At the DFT (r2SCAN) level, a Ti$_\text{Hf}$-O$_\text{i}$ pair in ferroelectric orthorhombic HfO$_2$ (charge 0, at a 3-fold site of O, C1 symmetry, atom: the defect's O, with 1 O, 1 Ti and 2 Hf as neighbours) (remark: the structure may be metastable in r2SCAN) shows a largest wavenumber from the one-atom partial Hessian (rest of the lattice frozen) of 724 cm-1, a single-atom vibrational frequency along the axis of intermediate stiffness with all other atoms frozen of 451 cm-1 and a ν̃_E (softest axis, all other atoms fixed) of 332 cm-1.
At the HSE06 at r²SCAN's lattice level, Mg$_\text{Zr}$ in monoclinic ZrO$_2$ (charge -2, C1 symmetry, atom: the defect's Mg, with 7 O as neighbours) shows a largest wavenumber from the one-atom partial Hessian (rest of the lattice frozen) of 308 cm-1.
According to RPBE, a Be$_\text{B}$-C$_\text{B}$ pair in h-BN (at the measured lattice, charge -1, Cs symmetry, atom: the defect's C, with 3 N as neighbours) has a largest wavenumber from the one-atom partial Hessian (rest of the lattice frozen) of 1192 cm-1.
According to HSE06 at r²SCAN's lattice, an Au$_\text{Si}$-Li$_\text{i}$ pair in Si-I (charge 0, C3v symmetry, atom: the defect's Li, with 9 Si and 1 Au as neighbours) (remark: the ground state's spin is unsure) has a highest local vibrational mode (LVM) frequency with only this atom allowed to move (64-site supercell, single-k-point sampling) of 432 cm-1.